Calculated properties

Task: estimate the LDA result for the point defect Fe(Ir) in Ba2Ir3O9 (space group I23, no. 197) (1 in 6).
Answer: average DOS within approximately ±0.4 eV of the Fermi level 0.601 states/eV per atom, spin polarization around the Fermi energy -4.24 %, M_tot per cell 2.156 Bohr magnetons and max. atomic spin moment ms 1.983 Bohr magnetons

Task: estimate the PBEsol result for the (100) facet of NbPd4 (space group I4/m, no. 87) (12.5 Å film).
Answer: vacuum work function 4.6 eV

Task: estimate the r2SCAN result for Au substituting for Ni in LaNiCuGa (space group R3m) (1 in 8).
Answer: a-axis length 4.247 Å, c-axis lattice parameter 14.77 Å, average distance from the dopant site to its 7 nearest neighbors 2.734 Å and volumetric strain based on volume per atom 1.692 %

Q: What does r2SCAN give for Hf6FeAs2 (space group P-62m, no. 189)?
A: The volume is 19 Å^3/atom.

Q: What does PBEsol give for Ti3FeIr2 (space group P4/mmm)?
A: The average DOS within approximately ±0.4 eV of the Fermi level is 0.832 states/eV per atom.

Task: estimate the r2SCAN result for a (001) film of ThC (about 8 Å thick, with Nb for the outermost Th).
Answer: vacuum work function 4.3 eV

Task: estimate the rVV10 result for TaMoS3Se (space group P-3m1).
Answer: average DOS within approximately ±0.4 eV of the Fermi level 0.343 states/eV per atom

Q: What does HSE06 give for the (001) surface of AlP (space group P42/mnm) (7.8 Å film)?
A: The γ_surf is 0.9 J/m².

Task: estimate the HSE03 result for La3Ni2N3P2 (space group I4/mmm).
Answer: calculated electronic band gap 0.0 eV

Task: estimate the HSE06 result for the (100) facet of V5Sn (space group Cmmm, no. 65) (6.5 Å film).
Answer: average DOS within approximately ±0.2 eV of the Fermi level 0.795 states/eV per atom

Q: What does HISS give for the (001) facet of Ta6RhPt5 (space group Immm, no. 71) (17.8 Å film)?
A: The calculated electronic band gap is 0.0 eV.

Task: estimate the HISS result for Fe3Ir8 (space group C2/m, no. 12).
Answer: average DOS within approximately ±0.4 eV of the Fermi level 0.424 states/eV per atom, spin polarization around the Fermi energy 5.63 % and max. atomic spin moment ms 3.593 Bohr magnetons

Task: estimate the HSE06 result for the (001) facet of Sc4TiO4Se4 (space group C2/m, no. 12) (16.2 Å film).
Answer: vacuum work function 5.2 eV

Q: What does HISS give for the (001) facet of BaHfSe3 (space group Cmcm, no. 63) (5.2 Å film)?
A: The electron affinity χ is 3.1 eV.

Q: What does r²SCAN+D3(BJ) give for a sheet of AsSBr (space group P21/m, no. 11) (1 layer)?
A: The ionization potential (IP) is 6.5 eV.

Q: What does r²SCAN+rVV10 give for the (0001) surface of Co2Pt3Ni (space group P-3m1) (6.4 Å film)?
A: The vacuum work function is 5.0 eV.